- Tl2BaSnTe4 in P-421c: r²SCAN+rVV10 calculated smallest direct gap 0.86 eV